At the r2SCAN+rVV10 level, the reaction TiCl4 → TiCl3* + Cl* (dissociative adsorption) on bare AlN(10-10) (0.93 nm² cell) (remark: other bonds change too) shows a ΔE_ZPE of the product state, referenced to the separated reactants of 0.00 eV.
According to r2SCAN+rVV10, the reaction Si-H + HBr → Si-Br + H2 of one molecule with one Si-H bond in hydrogenated amorphous silicon carbonitride (SiCN:H) with 21% H (modelled as Si46N32C26H28) (at one 1.5 Å bond picked as typical, with the attacked Si bonded to H at 1.50, C at 1.82, C at 1.84 and C at 1.88 Å, and the leaving H to 1 Si) (remark: the glass is a bond-switching model; this glass's gap and easiest reactions may be those of defects) has a ΔE_ZPE for the reaction of the free gas with the empty glass, with the by-product removed to the gas phase of -0.09 eV.
At the r2SCAN+rVV10 level, the reaction La-O + HBr → La-Br + H-O of one molecule with one La-O bond in LaAlO3 in the amorphous state (for one 2.45 Å bond chosen for a low-energy transition state, attacked La bonded to 7 O, leaving O bonded to 1 Al and 2 La at 96° and 122° to that bond) (remark: a learned potential made the glass; other bonds change too; the molecule falls apart with no barrier; the attacked bond doesn't fully break; includes a lasting rearrangement of the glass) shows a ZPE-corrected minus uncorrected reaction energy (both measured from the free gas and the empty glass) of 0.16 eV.
According to r2SCAN+rVV10, the reaction S (adatom) + Si (top layer) → S (top layer) + Si (adatom) (an adatom's exchange into the top layer) on clean, fully strained Si0.5Ge0.5(001)-2×1, lattice-matched in plane to Si (strain −2.0%) (surface supercell of 2.36 nm²) (remark: one random arrangement of the alloy) has a zero-point vibrational energy (ZPVE) correction to the reaction energy of -0.02 eV.
At the r2SCAN+rVV10 level, the reaction PH2* + H* → PH* + H2(g) (elimination from an adsorbed fragment; the group's H leaves with the other site's H) at two bonded surface atoms (Ge-PH2 and Ge-H) on otherwise H-terminated Si(110) (simulation cell of area 1.25 nm²) (remark: the path's product lies well above the lowest) shows a ZPE correction to the reaction energy, to the separated products of -0.19 eV.
According to r2SCAN+rVV10, the reaction CH3Cl(g) → CH3* + Cl* (dissociative adsorption) at two neighbouring atoms of a step's edge (bare Si and bare Si) on bilayer-stepped 4H-SiC(000-1), otherwise H-saturated (surface supercell of 2.62 nm²) (remark: a structure isn't fully relaxed; its electronic state is in doubt) has a ΔE_ZPE of the product state, referenced to the separated reactants of 0.06 eV.
At the r2SCAN+rVV10 level, the etch step (*Si)SnF3 + F(g) → *Si• + SnF4(g) (F• breaking the last Sn-Si back bond, from the Sn side; once the site has reacted with 2 F2; Sn in place of the reacting Si atom) on Si(100)-(2×1), with one F on each dimer atom (1.18 nm² cell) shows a reaction ZPE change, ΔZPE_rxn (separated products minus separated reactants) of 0.03 eV.
At the r2SCAN+rVV10 level, the reaction I* + H* → HI(g) (recombinative desorption) at neighbouring atoms of two dimers in one row (Ge-I and Ge-H) on (001)-(2×1) surface of Ge, clean away from the reaction site (surface supercell of 2.56 nm²) shows a ZPE correction to the reaction energy, with separated products as the final state of -0.08 eV.
At the r2SCAN+rVV10 level, the etch step CCl4(g) → CCl3 (on 2 Mo) + Cl (on 2 Mo), where the CCl3 is held only through its Cl, with no bond from its C to the surface (CCl4 breaking its C-Cl bond) on unmodified β-Mo2N(001) surface (cell area 1.44 nm²) (remark: a far lower form of the product probably exists; r2SCAN+rVV10's magnetism here may be an artefact; the surface is metastable, as it has a lower form) shows a zero-point contribution to the reaction energy, referenced to the separated reactants and taken to the product of -0.04 eV.
According to r2SCAN+rVV10, the etch step *RuF3 + *F → RuF4(g) (the Ru is an adatom, and takes F from the terrace) on RuAl(110) with 9.0 fluorine atoms per square nanometre on the terrace (cell area 1.00 nm²) (remark: other bonds change too; r2SCAN+rVV10's magnetism here may be an artefact; the initial surface has a lower form; the open-shell product is less sure) has a ZPE correction to ΔEr to the separated products of -0.05 eV.
According to r2SCAN+rVV10, the etch step (*O)2SiF2 + HCl(g) + NH3(g) → (*O)SiClF2 + *OH + NH3(g) (HCl breaking the Si-O back bond, with NH3 as the proton's relay; once the site has reacted with 1 HF) on amorphous SiO2 surface bearing 4.1 OH per square nanometer (1.45 nm² slab cell, reaction at the Si with starting bonds of 1.57 and 1.58 Å to F and 1.60 and 1.61 Å to O, of which the 1.61 Å one is cleaved) (remark: one patch of a glass that a learned potential made; one site of one small amorphous model; the surface is metastable, as it has a lower form) has a zero-point correction ΔE_ZPE to the energy of reaction from isolated reactants to isolated products of 0.12 eV.
At the r2SCAN+rVV10 level, the ligand transfer F* + Zn(CH3)2 → CH3* + ZnF(CH3), which hands CH3 to a top In atom (originally bonded to 6 F) on InF3(01-12) (1.17 nm² cell) (remark: the product has a lower form) shows a reaction ZPE change, ΔZPE_rxn (separated products minus separated reactants) of 0.00 eV.
According to r2SCAN, a Si dangling bond (backed by three Si, a centre of the Pb family) near the interface of SiO2 on (110)-oriented Si (0.9 Å into the Si from interface 1, total charge 0, reaction: Si• + NH3 → Si-NH2 + H) (remark: one path at one site in one model; the bonds that change differ from those named; the released atom ends up bonded, not free; the products have a lower arrangement; only H's modes are counted; not checked against measurements) has a zero-point vibrational energy (ZPVE) correction to the energy of reaction, with H of -0.115 eV and a ZPE(final state) − ZPE(initial state), D isotope of -0.081 eV.